At the ωB97M-V//r²SCAN+rVV10 level, the etch reaction NiF2(s) + 2 CH3OH(g) → Ni(OCH3)2(g) + 2 HF(g) of NiF2(s) (P42/mnm) (remark: only r2SCAN+rVV10 has a lab check's verdict) shows an overall ΔE per removed atom of 3.99 eV. At the LAK on r²SCAN geometries level, a Zn atom (bonded to 4 O; 3.75 Å from the defect) at an O vacancy (charge +2; the missing O was bonded to 1 In and 2 Zn; nearest metals Zn at 2.0 Å, In at 2.2 Å, Zn at 2.4 Å, Ga at 2.7 Å and Ga at 2.7 Å) in InGaZnO4 (amorphous) (remark: such values missed their lab check; a learned potential made the glass; the sign means little, as η is near 1) shows a ⁶⁷Zn quadrupolar coupling constant C_Q of 16.4 MHz. According to r2SCAN meta-GGA, a Zn atom (bonded to 4 O; 2.66 Å from the defect) at interstitial H (charge -1; as H on metal; nearest metals Zn at 1.6 Å, Zn at 1.7 Å, Zn at 2.7 Å, Zn at 2.9 Å and Zn at 3.0 Å) in amorphous Ga-Zn-O with Ga:Zn = 1:5 (remark: such values missed their lab check; a learned potential made the glass; usually not the lowest form at this charge; includes a lasting rearrangement of the glass; the sign means little, as η is near 1) has a ⁶⁷Zn quadrupolar coupling constant C_Q of -25.8 MHz and an electric-field-gradient (EFG) asymmetry η of 0.97. According to LAK on r²SCAN geometries, an H atom (neighbours In at 1.92 Å (which has 4 O), In at 2.16 Å (5 O); nearest O at 2.53 and 2.68 Å) at an O vacancy holding one H (charge 0; as H on metal; the missing O was bonded to 1 In, 1 Ga and 1 Zn; nearest metals Zn at 1.7 Å, Ga at 1.8 Å, In at 2.3 Å, Zn at 3.4 Å and Zn at 3.5 Å) in amorphous phase of In-Ga-Zn-O with 5:1:6 cation stoichiometry (remark: a learned potential made the glass; it may ionize in a larger cell; this form is never the stable one in HSE06) has an atomic s spin population ρs in the PAW sphere of 0.017 electrons.